Calculated properties

Q: What does DFT (r2SCAN) give for monoclinic AlGa₃La₄ (space group Cm) ((001) biaxial strain, ε = +1%)?
A: The longest distance from Ga to its first shell of neighbours is 2.656 Å and the strain normal to the (001) plane is -0.846 %.

Task: estimate the DFT (r2SCAN) result for orthorhombic LaGaO3 (space group Pnma).
Answer: longest distance from Ga to its first shell of neighbours 1.983 Å

Q: What does DFT (r2SCAN) give for orthorhombic Al₃As₂GaP₂ (space group Amm2)?
A: The longest distance from Ga to its first shell of neighbours is 2.443 Å.

Task: estimate the DFT (r2SCAN) result for BiGaO3 (space group Pcca) (+0.75% biaxial strain in the (010) plane).
Answer: longest distance from Ga to its first shell of neighbours 1.870 Å and strain normal to the (010) plane -0.643 %

Task: estimate the hybrid DFT (HSE06) result for monoclinic AlAs₃Ga₄N₂ (space group C2) (at 16 GPa).
Answer: longest distance from Ga to its first shell of neighbours 1.938 Å and change in volume -11.02 %

Q: What does DFT (r2SCAN) give for orthorhombic AlBaGaSe₄ (space group Ama2) (+1.5% axial strain in the [001] direction)?
A: The longest distance from Ga to its first shell of neighbours is 2.452 Å and the mean transverse strain is -0.369 %.

Q: What does DFT (r2SCAN) give for orthorhombic Au₄Ba₂GaIn₂Zn (space group C222) ((001) biaxial strain, ε = +2%)?
A: The longest distance from Ga to its first shell of neighbours is 2.743 Å and the strain normal to the (001) plane is -3.152 %.

Task: estimate the r2SCAN+D3(BJ) result for monoclinic GaIn₃SSe₃ (space group Cm) (at 6 GPa).
Answer: longest distance from Ga to its first shell of neighbours 2.569 Å and change in volume -12.63 %

Q: What does hybrid DFT (HSE06) give for orthorhombic Ga₂InP₂Sb (space group Imm2) (-0.75% axial strain in the [010] direction)?
A: The longest distance from Ga to its first shell of neighbours is 2.594 Å and the mean transverse strain is 0.180 %.

Q: What does DFT (PBEsol) give for hexagonal Ga2S3 (space group P61) (+2% biaxial strain in the (11-20) plane, other dimensions held)?
A: The longest distance from Ga to its first shell of neighbours is 2.348 Å.

Q: What does DFT (r2SCAN) give for In2Ga2AsSb3 (space group Pmm2) (-2% biaxial strain in the (100) plane)?
A: The longest distance from Ga to its first shell of neighbours is 2.659 Å and the strain normal to the (100) plane is 1.569 %.

Q: What does DFT (PBEsol) give for In2AlGaSe4 (space group P1) (+0.8% biaxial strain in the (001) plane)?
A: The longest distance from Ga to its first shell of neighbours is 2.456 Å and the strain normal to the (001) plane is -0.679 %.

Task: estimate the DFT (r2SCAN) result for orthorhombic AlGa₄In₂P₇ (space group Imm2) (-1% axial strain in the [100] direction).
Answer: longest distance from Ga to its first shell of neighbours 2.384 Å and mean transverse strain 0.235 %

Q: What does DFT (r2SCAN) give for Fe5Ga (space group Cmmm) (-1.6% biaxial strain in the (001) plane)?
A: The longest distance from Ga to its first shell of neighbours is 3.141 Å and the strain normal to the (001) plane is 2.447 %.

Q: What does DFT (r2SCAN) give for monoclinic Ga₄MgO₇ (space group C2/c) (at 6 GPa)?
A: The longest distance from Ga to its first shell of neighbours is 1.867 Å and the change in volume is -4.346 %.

Q: What does DFT (r2SCAN) give for orthorhombic AsGaInN (space group Pmn2₁) ((001) biaxial strain, ε = -1%)?
A: The longest distance from Ga to its first shell of neighbours is 1.936 Å and the strain normal to the (001) plane is 1.105 %.